First-principles data

Q: What does r²SCAN+rVV10 with HSE06 band edges give for an indium dopant on a cadmium site in chalcopyrite cadmium tin diphosphide in I-42d (at the allowed chemical potentials that minimize its formation energy) (remark: further charges may be stable)?
A: The E_form at the VBM (q = +1) is -0.64 eV and the E_form at the VBM (q = 0) is 0.56 eV.